{"formula": "TaMoS4", "sg": "Pmmn", "xc": "PET-OMat-S (machine-learned potential)", "remark": "doubtful: it includes the strain energy of another functional's geometry", "formation energy [eV per atom]": -0.94}
{"formula": "Sc2InN3", "sg": "P2_1/m", "xc": "WC", "remark": "doubtful: it includes the strain energy of another functional's geometry", "formation energy [eV per atom]": -1.29}
{"formula": "TaVN2", "sg": "Cm", "xc": "WC", "remark": "doubtful: it includes the strain energy of another functional's geometry", "formation energy [eV per atom]": -1.18}
{"formula": "YAlInN3", "sg": "P3m1", "xc": "PBEsol", "formation energy [eV per atom]": -0.84}
{"formula": "HfSn2Se6", "sg": "C2/m", "xc": "PET-OMat-S+D3(BJ) (machine-learned potential)", "formation energy [eV per atom]": -0.66}
{"formula": "SiO2", "sg": "P21", "xc": "SevenNet-0 (machine-learned potential)", "formation energy [eV per atom]": -2.84, "measured": "SiO2 (alpha quartz, P3121): formation enthalpy -910.94 kJ/mol"}
{"formula": "TiAlN2", "sg": "P3m1", "xc": "LDA", "remark": "doubtful: it includes the strain energy of another functional's geometry", "formation energy [eV per atom]": -1.63}
{"formula": "ZnSiO3", "sg": "R3c", "xc": "r2SCAN", "formation energy [eV per atom]": -2.30, "measured": "ZnSiO3 (phase not stated): formation enthalpy -1262 kJ/mol, or -2.616 eV/atom"}
{"formula": "MnFe2Pd2Ni7", "sg": "Pm", "xc": "PBE", "formation energy [eV per atom]": -0.09}
{"formula": "TaNb3P4", "sg": "C2", "xc": "PBEsol", "remark": "doubtful: it includes the strain energy of another functional's geometry", "formation energy [eV per atom]": -1.09}
{"formula": "Fe2HfO4", "sg": "Fd-3m", "xc": "r2SCAN", "remark": "doubtful: it includes the strain energy of another functional's geometry", "formation energy [eV per atom]": -2.25}
{"formula": "Na2PtH6", "sg": "Fm-3m", "xc": "TPSS", "remark": "doubtful: it includes the strain energy of another functional's geometry", "formation energy [eV per atom]": -0.31}
{"formula": "BaSeS", "sg": "Cc", "xc": "PBEsol+D3(BJ)", "remark": "doubtful: it includes the strain energy of another functional's geometry", "formation energy [eV per atom]": -1.47}
{"formula": "Sc3In2N5", "sg": "Immm", "xc": "PET-MAD-S 1.6 (machine-learned potential)", "formation energy [eV per atom]": -1.30}
{"formula": "α-MoSi2", "sg": "I4/mmm", "xc": "LDA", "remark": "doubtful: it includes the strain energy of another functional's geometry", "formation energy [eV per atom]": -0.59, "measured": "formation enthalpy -131.8 kJ/mol, or -0.4553 eV/atom (tetragonal, 298 K)"}
{"formula": "Os2Ru2GeSn3", "sg": "P1", "xc": "PBE", "formation energy [eV per atom]": 0.31}
{"formula": "CuSnO2", "sg": "P4mm", "case": "2D sheet, thickness 1 layer", "xc": "SevenNet-0 (machine-learned potential)", "remark": "doubtful: it includes the strain energy of another functional's geometry", "formation energy [eV per atom]": -0.89}
{"formula": "Lu2GeSiO7", "sg": "Cm", "xc": "PBEsol", "formation energy [eV per atom]": -2.98}
{"formula": "Ti4N4SO", "sg": "Cm", "xc": "MACE-MPA-0+D3(BJ) (machine-learned potential)", "formation energy [eV per atom]": -1.55}
{"formula": "Ti2WSi2Ge4", "sg": "C2", "xc": "LAK", "remark": "doubtful: it includes the strain energy of another functional's geometry", "formation energy [eV per atom]": -0.17}
{"formula": "Ga2AlAsSb2", "sg": "Imm2", "xc": "WC", "remark": "doubtful: it includes the strain energy of another functional's geometry", "formation energy [eV per atom]": -0.19}
{"formula": "PbGeTi2O6", "sg": "I4mm", "xc": "PBE", "formation energy [eV per atom]": -2.29}
{"formula": "HfTaZr2Fe8", "sg": "P3m1", "xc": "PBEsol", "formation energy [eV per atom]": -0.29}
{"formula": "Co4HfZrSiGe3", "sg": "Amm2", "xc": "PBE", "formation energy [eV per atom]": -0.48}